DFT results

According to DFT (r2SCAN), decohesion between adjacent (311) planes in calcium difluoride (No. 225) (fluorite structure, corrugated cleavage with faces interlocking by 0.82 Å, both F-terminated) (remark: this cut was chosen for its relaxed work, and a flat one may break fewer bonds; on a k-mesh that may miss the band edges) has a calculated band gap (at a rigid opening of 0.15 Å) of 7.87 eV, a calculated band gap (at a rigid opening of 0.3 Å) of 7.58 eV, a calculated band gap (at a rigid opening of 0.45 Å) of 7.27 eV, a calculated band gap (at a rigid opening of 0.53 Å) of 7.11 eV, a calculated band gap (at a rigid opening of 0.6 Å) of 6.97 eV and a calculated band gap (at a rigid opening of 0.8 Å) of 6.60 eV.
According to DFT (r2SCAN), trisilicon tetranitride (No. 176) (structure type β-Si3N4, tensile axis ∥ [10-10], other σij = 0) (remark: on a k-mesh that may miss the band edges) has a calculated band gap (at 0% tensile strain) of 4.99 eV, a calculated band gap (at 1% tensile strain) of 5.04 eV, a calculated band gap (at 2.5% tensile strain) of 5.10 eV, a calculated band gap (at 5% tensile strain) of 4.91 eV, a calculated band gap (at 7.5% tensile strain) of 4.57 eV and a calculated band gap (at 10% tensile strain) of 4.15 eV.
According to HSE06 on r2SCAN geometries, an ordered alloy with Al on 1 of 16 Si sites in Si (Fd-3m) (neutral Si15Al cell of symmetry F-43m, in shear on (111) along [11-2], other stresses relaxed) (remark: on a coarse k-mesh that may miss the band edges) has a band gap (from the highest filled to the lowest empty level, so zero if the guest adds carriers, at r2SCAN's highest stress) of 0.00 eV.
At the DFT (r2SCAN) level, (110) cleavage with H occupying interstitial sites on the fracture plane in indium(III) phosphide (No. 216) (hydrogen sheet of 4.05 atoms per nm², i.e. 1 per primitive 1×1 cell, uncharged cell, split between atomic planes separated by 2.09 Å, each half ending in indium and phosphorus) (remark: on a k-mesh that may miss the band edges) shows a calculated band gap (at a rigid opening of 2.2 Å) of 0.00 eV.
According to DFT (r2SCAN), silicon dioxide (No. 152) (alpha-quartz lattice, isotropic in-plane tensile strain on (0001), stress-free in the perpendicular direction) (remark: past the first instability in r2SCAN; on a coarse k-mesh that may miss the band edges) has a band gap (at r2SCAN's highest stress) of 0.00 eV.
According to G₀W₀@r2SCAN, free-standing monolayer phosphorene has a calculated band gap of 2.18 eV.
At the hybrid DFT (HSE06) level, the Σ59 (7-13)[11-2] symmetric tilt grain boundary in diamond-cubic C (remark: from thin grains and few k-points, so it can be tenths of an eV off) shows a calculated band gap of 5.55 eV, a highest occupied level relative to the bulk valence band maximum of -0.33 eV and a lowest empty level relative to the bulk conduction band minimum of -0.13 eV.
At the HSE06 on r2SCAN geometries level, a periodically ordered alloy containing 1 P_As per 4 As lattice sites in gallium(III) arsenide (No. 216) (Ga4As3P (P-43m), uncharged cell, stretched in the [111] direction with all other strains free to relax) (remark: on a coarse k-mesh that may miss the band edges) shows a band gap (from the highest filled to the lowest empty level, so zero if the guest adds carriers, at r2SCAN's highest stress) of 0.32 eV.
At the DFT (r2SCAN) level, gallium(III) nitride (No. 186) (WZ, uniaxial strain ⊥ (0001), laterally clamped) (remark: on a k-mesh that may miss the band edges) shows a calculated band gap (at 13% tensile strain) of 0.98 eV and a calculated band gap (at 15% tensile strain) of 0.95 eV.
At the DFT (r2SCAN) level, AlN (P63mc) (wurtzite structure, in tension along [10-11], other stresses relaxed) (remark: on a coarse k-mesh that may miss the band edges) shows a band gap (at r2SCAN's highest stress) of 2.96 eV.
At the r2SCAN+rVV10+SOC level, free-standing monolayer GeS (puckered) shows a calculated band gap of 1.96 eV.
According to DFT (r2SCAN), Ga2O3 (C2/m) (β-gallia-type structure, axes b < c < a, β = 104°, in shear on (100) along [001], other stresses relaxed) (remark: on a k-mesh that may miss the band edges) has a calculated band gap (at 17.5% shear strain) of 2.38 eV, a calculated band gap (at 21% shear strain) of 2.23 eV, a calculated band gap (at 21.9% shear strain) of 2.20 eV and a calculated band gap (at 22.3% shear strain) of 2.19 eV.
At the DFT (PBEsol) level, the (101) twin boundary in monoclinic ZrO2 (remark: from thin grains and few k-points, so it can be tenths of an eV off; a lower structure may exist) shows a calculated band gap of 3.85 eV.
According to hybrid DFT (HSE06), the (-122) twin boundary in monoclinic HfO2 (remark: from thin grains and few k-points, so it can be tenths of an eV off; the two grains' band edges are offset, which narrows the gap) has a calculated band gap of 5.45 eV, a highest occupied level relative to the bulk valence band maximum of 0.03 eV and a lowest empty level relative to the bulk conduction band minimum of 0.08 eV.
At the DFT (r2SCAN) level, LN (No. 161) (structure type LiNbO3, tensile axis ∥ [10-11], other σij = 0) (remark: on a k-mesh that may miss the band edges) shows a calculated band gap (at 0% tensile strain) of 4.00 eV, a calculated band gap (at 1% tensile strain) of 4.00 eV, a calculated band gap (at 2.5% tensile strain) of 3.93 eV, a calculated band gap (at 5% tensile strain) of 3.91 eV, a calculated band gap (at 7.5% tensile strain) of 3.96 eV and a calculated band gap (at 8.1% tensile strain) of 3.96 eV.
According to DFT (r2SCAN), the Σ9 (114)[1-10] symmetric tilt grain boundary in diamond-cubic Ge (remark: from thin grains and few k-points, so it can be tenths of an eV off; a lower structure may exist; may depend on the cell's size; the boundary is a wide layer) has a calculated band gap of 0.90 eV.
According to HSE06 on r2SCAN geometries, boron nitride (No. 216) (fully relaxed (111)[-1-12] shear deformation) (remark: on a coarse k-mesh that may miss the band edges) has a band gap (at r2SCAN's highest stress) of 3.28 eV.
At the DFT (r2SCAN) level, carborundum (No. 186) (4H polytype, pure shear stress on the (11-22) plane in the [11-2-3] direction) (remark: on a k-mesh that may miss the band edges) shows a calculated band gap (at 33.2% shear strain) of 0.00 eV and a calculated band gap (at 35% shear strain) of 0.00 eV.
According to RPBE on rescaled r2SCAN geometries, a free-standing 0.46 nm diameter [2-1-10] nanowire of VSi2 (P6222) (6 atoms per repeat, as V2Si4) (remark: its moments gain little, and may vanish with more k-points) has a calculated band gap of 0.28 eV. As measured, undoped VSi2 (P6222) has a band gap of 0 eV (a metal, no gap).
At the RPBE on rescaled r2SCAN geometries level, a free-standing 0.43 nm diameter [010] nanowire of NiSi (Pnma) (4 atoms per repeat, as Ni2Si2) shows a calculated band gap of 0.22 eV. Measurements on undoped NiSi (Pnma) find a band gap of 0 eV (metallic, no gap).